Crystal & Symmetry & Theory & Theoretical bandgap energy [eV] \\
\hline
LiAgGa$_{2}$S$_{4}$ & I-4 & HSE06 & 3.20 \\
Cd$_{4}$BeS$_{5}$ & I-4 & HSE06 & 2.60 \\
SrSn3O2F10 & C2/m & HSE06 & 5.42 \\
TiO(SO$_{4}$) & Pnma & r2SCAN+rVV10 & 2.61 \\